Computed values

Ba4InO (barium indium oxide) (Cmcm) | rev-vdW-DF2 (remark: the magnetic order is undecided) | largest atomic moment 0.05 μB | magnetisation 0.06 T | size of the spin polarisation at Fermi level 28 %
Ca16Bi12Sc15TaS20 (R3m) | r2SCAN+rVV10 (remark: the magnetic order is undecided) | largest atomic moment 1.17 μB | magnetisation 0.02 T | size of the spin polarisation at Fermi level 15 %
Eu-Cu-Cd compound Eu6Cu22Cd (Fm-3m) | r²SCAN | largest atomic moment 6.79 μB | magnetisation 1.09 T | size of the spin polarisation at Fermi level 4 % | lead of parallel spins over the best other order 15 meV per magnetic atom
MoGa31Sn7Sb16Te8Se (Cm) | r2SCAN+rVV10 | largest atomic moment 2.59 μB | magnetisation 0.00 T | size of the spin polarisation at Fermi level 0.00 % | lead of parallel spins over the best other order -13 meV per magnetic atom
Mn4VN5 (I4/mmm) | r²SCAN | largest atomic moment 3.31 μB | magnetisation 0.00 T | size of the spin polarisation at Fermi level 0.00 %
Cr2(TeO3)3 (P63/m) | r²SCAN | largest atomic moment 2.35 μB | magnetisation 0.00 T | lead of parallel spins over the best other order -22 meV per magnetic atom
Mo4Co3 (P6/mmm) | r²SCAN | largest atomic moment 1.67 μB | magnetisation 0.60 T | size of the spin polarisation at Fermi level 2 % | lead of parallel spins over the best other order 7 meV per magnetic atom
ZrFe4Si2 (zirconium iron silicide) (Pnnm) | r²SCAN (remark: the magnetic order is undecided) | largest atomic moment 2.58 μB | magnetisation 1.15 T | size of the spin polarisation at Fermi level 3 % | lead of parallel spins over the best other order 3 meV per magnetic atom
NaTi2O3 (sodium titanium oxide) (P-3m1) | r²SCAN | largest atomic moment 0.61 μB | magnetisation 0.00 T | size of the spin polarisation at Fermi level 0.00 % | lead of parallel spins over the best other order -34 meV per magnetic atom
Mn-Fe-Ni-Al compound Mn2FeNiAl4 (C2/m) | r²SCAN | largest atomic moment 3.16 μB | magnetisation 0.00 T | size of the spin polarisation at Fermi level 0.00 % | lead of parallel spins over the best other order -62 meV per magnetic atom
NaY3Sc4Si3Te (P4/nmm) | r²SCAN (remark: the magnetic order is undecided) | largest atomic moment 0.34 μB | magnetisation 0.13 T | size of the spin polarisation at Fermi level 41 % | lead of parallel spins over the best other order 0.0 meV per magnetic atom
NH4CuF3 (I4/mcm) | r²SCAN | largest atomic moment 0.72 μB | magnetisation 0.00 T | size of the spin polarisation at Fermi level 0.00 % | lead of parallel spins over the best other order -12.5 meV per magnetic atom